Simulation summary

## an N vacancy with added H near the interface of Si3N4 on the polar faces of GaN, 1.4 Å into the GaN from interface 1, the Ga face, (0001), of GaN against Si3N4
HISS results
remark: one site in one model; a metastable level in HSE06; the glass itself may hold the carrier; the passivant doesn't stay bonded at the defect; its depth differs with its charge; the same calculation in HSE06 missed its lab check
energy of the +4/+3 transition level relative to the valence-band edge of GaN: 0.64 eV
energy of the +3/+2 transition level relative to the valence-band edge of GaN: 0.42 eV

## V_N defect in the interface region of Al₂SiO₅ on GaN(0001), 6.2 Å into GaN from interface 2, N-face GaN (0001̄) / Al₂SiO₅, 4-fold Ga coordination
HISS results
remark: one site in one model; the same calculation in HSE06 missed its lab check
energy of the +3/+1 transition level relative to the valence-band edge of GaN: 0.81 eV
energy of the +1/0 transition level relative to the valence-band edge of GaN: 3.48 eV
energy of the 0/-1 transition level relative to the valence-band edge of GaN: 3.55 eV

## O interstitial at SiO₂/polar GaN interfaces, 5.1 Å into the GaN from interface 2, the N face, (000-1), of GaN against SiO2, bonded to 4 Ga at charge +2, bonded to 3 Ga at charge -2
DFT (r2SCAN) results
remark: one site in one model; a metastable level in HSE06; the same calculation in HSE06 missed its lab check
energy of the -1/-2 transition level relative to the valence-band edge of GaN: 1.67 eV

## an O vacancy with added H near the interface of Al2O3 on GaN(0001), 4.8 Å into the amorphous Al2O3 from interface 1, the Ga face, (0001), of GaN against Al2O3
hybrid DFT (HSE06) results
remark: one site in one model; the passivant doesn't stay bonded at the defect; includes a wider rearrangement of the stack; this method missed its lab check
energy of the +3/+1 transition level relative to the valence-band edge of GaN: 2.17 eV